DFT results

compound & case & functional & remark & ¹⁷O isotropic hfcc [MHz] & ¹⁷O hyperfine principal value (smallest in magnitude) [MHz] & principal value of A(¹⁷O) with the second-largest magnitude [MHz] & ¹⁷O hyperfine principal value (largest in magnitude) [MHz] \\
\hline
amorphous InGaZnO_x (In/Ga/Zn molar ratio 1/2/1) & O atom (neighbours Ga at 1.87 Å (which has 3 O), Zn at 1.96 Å (4 O), Zn at 2.08 Å (4 O), In at 2.18 Å (6 O); 2.85 Å from the defect) at an O vacancy (charge +1; the missing O was bonded to 3 Ga; nearest metals Ga at 1.8 Å, Ga at 1.9 Å, Ga at 2.1 Å, Zn at 2.7 Å and Ga at 3.6 Å) & r²SCAN & not checked against measurements; a learned potential made the glass; this form is never the stable one in HSE06 & -59.0 & -47.6 & -47.8 & -81.8 \\
amorphous InGaZnO4 of low density (4.75 g/cm³) & O atom (neighbours Ga at 1.81 Å (which has 3 O), Zn at 1.91 Å (4 O), In at 2.08 Å (5 O); 3.01 Å from the defect) at an O vacancy (charge +1; the missing O was bonded to 1 In and 2 Ga; nearest metals In at 1.8 Å, Ga at 1.8 Å, Ga at 2.8 Å, Ga at 3.2 Å and Zn at 3.6 Å) & HSE06 on r2SCAN geometries & not checked against measurements; a learned potential made the glass; this form is never the stable one in HSE06 & -37.8 & -28.0 & -28.1 & -57.2 \\
amorphous oxide of Ga and Zn in the atomic ratio 5:1 & O atom (neighbours Ga at 1.83 Å (which has 4 O), Ga at 1.89 Å (3 O), Ga at 1.94 Å (5 O); 2.97 Å from the defect) at an O vacancy (charge +1; the missing O was bonded to 3 Ga; nearest metals Ga at 1.8 Å, Ga at 1.9 Å, Ga at 2.5 Å, Zn at 3.1 Å and Ga at 3.4 Å) & LAK on r2SCAN geometries & not checked against measurements; a learned potential made the glass; this form is never the stable one in HSE06 & -69.2 & -59.2 & -59.4 & -89.1 \\
amorphous oxide of In and Ga in the atomic ratio 3:1 & O atom (neighbours Ga at 1.84 Å (which has 3 O), In at 2.21 Å (5 O), In at 2.32 Å (6 O), In at 2.37 Å (5 O); 2.76 Å from the defect) at an O vacancy (charge +1; the missing O was bonded to 3 In and 1 Ga; nearest metals Ga at 1.8 Å, In at 2.3 Å, In at 2.4 Å, In at 3.2 Å and In at 3.7 Å) & HSE06 on r2SCAN geometries & not checked against measurements; a learned potential made the glass; it may ionize in a larger cell; this form is never the stable one in HSE06 & -51.6 & -43.1 & -43.3 & -68.5 \\
amorphous In-Ga-Zn oxide (In:Ga:Zn = 1:3:6) & O atom (neighbours Zn at 1.89 Å (which has 4 O), In at 2.03 Å (4 O), In at 2.06 Å (6 O); 3.86 Å from the defect) at an O vacancy (charge +1; the missing O was bonded to 1 In, 1 Ga and 1 Zn; nearest metals In at 2.1 Å, Ga at 2.2 Å, Zn at 2.4 Å, Zn at 3.2 Å and Ga at 3.2 Å) & HSE06 on r2SCAN geometries & not checked against measurements; a learned potential made the glass; it may ionize in a larger cell; this form is never the stable one in HSE06 & -37.7 & -29.5 & -29.8 & -53.8 \\
amorphous oxide of In and Zn in the atomic ratio 1:2 & O atom (neighbours Zn at 2.02 Å (which has 4 O), Zn at 2.03 Å (4 O), In at 2.08 Å (4 O), In at 2.29 Å (6 O); 5.34 Å from the defect) at an O vacancy (charge +1; the missing O was bonded to 2 In and 2 Zn; nearest metals Zn at 2.1 Å, Zn at 2.2 Å, In at 2.3 Å, In at 2.6 Å and Zn at 3.3 Å) & HSE06 on r2SCAN geometries & not checked against measurements; a learned potential made the glass; it may ionize in a larger cell; this form is never the stable one in HSE06 & -41.0 & -30.4 & -30.7 & -61.8 \\
amorphous In-Ga-Zn oxide (In:Ga:Zn = 3:1:1) & O atom (neighbours Zn at 1.95 Å (which has 4 O), Zn at 1.98 Å (3 O), Zn at 2.03 Å (4 O), Zn at 2.11 Å (4 O); 2.7 Å from the defect) at an O vacancy holding two H (charge +1; as two H on metals; the missing O was bonded to 1 In and 3 Zn; nearest metals Zn at 2.0 Å, Zn at 2.1 Å, In at 2.2 Å, Zn at 2.8 Å and Zn at 3.3 Å) & HSE06 on r2SCAN geometries & a learned potential made the glass; the structure isn't a minimum in HSE06; this form is never the stable one in HSE06 & -10.6 & 4.2 & 4.3 & -40.3 \\
amorphous oxide of In and Ga in the atomic ratio 2:1 & O atom (neighbours Ga at 1.84 Å (which has 3 O), Ga at 1.85 Å (4 O), In at 2.23 Å (5 O); 2.95 Å from the defect) at an O vacancy (charge +1; the missing O was bonded to 1 In and 2 Ga; nearest metals Ga at 1.8 Å, Ga at 2.1 Å, In at 2.3 Å, In at 3.1 Å and In at 3.5 Å) & LAK on r2SCAN geometries & not checked against measurements; a learned potential made the glass; it may ionize in a larger cell; this form is never the stable one in HSE06 & -50.1 & -40.5 & -40.6 & -69.2 \\
amorphous In-Ga-Zn oxide (In:Ga:Zn = 1:3:2) & O atom (neighbours Ga at 1.91 Å (which has 3 O), Ga at 2.00 Å (5 O), Zn at 2.05 Å (4 O), Zn at 2.17 Å (4 O); 3.16 Å from the defect) at an O vacancy (charge +1; the missing O was bonded to 1 In, 1 Ga and 2 Zn; nearest metals Ga at 1.6 Å, Zn at 1.9 Å, Zn at 2.3 Å, In at 2.7 Å and Ga at 3.5 Å) & LAK on r2SCAN geometries & not checked against measurements; a learned potential made the glass; this form is never the stable one in HSE06 & -45.0 & -34.6 & -34.8 & -65.6 \\
amorphous InGaZnO_x (In/Ga/Zn molar ratio 5/1/6) & O atom (neighbours Zn at 2.02 Å (which has 4 O), In at 2.08 Å (5 O), In at 2.33 Å (4 O), In at 2.36 Å (6 O); 4.62 Å from the defect) at an O vacancy holding one H (charge 0; as H on metal; the missing O was bonded to 3 In and 1 Zn; nearest metals Zn at 1.9 Å, In at 2.5 Å, Zn at 2.6 Å, In at 2.6 Å and In at 2.8 Å) & HSE06 on r2SCAN geometries & not checked against measurements; a learned potential made the glass; the structure isn't a minimum in HSE06; it may ionize in a larger cell; this form is never the stable one in HSE06 & -92.0 & -85.0 & -85.0 & -107 \\
amorphous InGaZnO_x (In/Ga/Zn molar ratio 1/1/2) & O atom (neighbours Ga at 1.91 Å (which has 4 O), Zn at 1.93 Å (3 O), Zn at 2.01 Å (4 O); 3.32 Å from the defect) at an O vacancy (charge +1; the missing O was bonded to 1 In, 1 Ga and 2 Zn; nearest metals Zn at 1.7 Å, Zn at 2.0 Å, In at 2.3 Å, Ga at 2.9 Å and Ga at 3.7 Å) & HSE06 on r2SCAN geometries & not checked against measurements; a learned potential made the glass; this form is never the stable one in HSE06 & -30.2 & -22.0 & -22.1 & -46.4 \\
amorphous In-Ga oxide (In:Ga = 1:5) & O atom (neighbours Ga at 1.84 Å (which has 3 O), Ga at 1.88 Å (4 O), In at 2.20 Å (5 O); 2.05 Å from the defect) at an O vacancy (charge +1; the missing O was bonded to 1 In and 2 Ga; nearest metals Ga at 1.5 Å, Ga at 2.0 Å, In at 2.5 Å, Ga at 3.3 Å and Ga at 3.6 Å) & r²SCAN & not checked against measurements; a learned potential made the glass; this form is never the stable one in HSE06 & -60.2 & -44.5 & -45.5 & -90.8 \\